Simulation summary

Task: estimate the ωB97X-D3(BJ) result for gaseous IrClBr2⁻ (doublet, anion of: dibromochloroiridium) (remark: a ground state's spin is unsure).
Answer: lowest Hirshfeld spin population on a single Br atom -0.01 and max. Hirshfeld spin on any one Br atom 0.08

Q: What does ωB97X-D3(BJ) give for gaseous NClBr2⁻ (doublet, anion of: dibromochloroamine)?
A: The lowest Hirshfeld spin population on a single Br atom is 0.05 and the max. Hirshfeld spin on any one Br atom is 0.29.

Q: What does ωB97X-D3(BJ) give for gaseous GeClBr3⁻ (doublet, anion of: tribromochlorogermane)?
A: The lowest Hirshfeld spin population on a single Br atom is 0.10 and the max. Hirshfeld spin on any one Br atom is 0.26.

Task: estimate the ωB97X-D3(BJ) result for gaseous SnClBr3⁺ (doublet, cation of: tribromochlorotin).
Answer: lowest Hirshfeld spin population on a single Br atom -0.01 and max. Hirshfeld spin on any one Br atom 0.50

Task: estimate the ωB97X-D3(BJ) result for gaseous SnMeBr3⁻ (doublet, anion of: tribromo(methyl)tin).
Answer: lowest Hirshfeld spin population on a single Br atom 0.17 and max. Hirshfeld spin on any one Br atom 0.18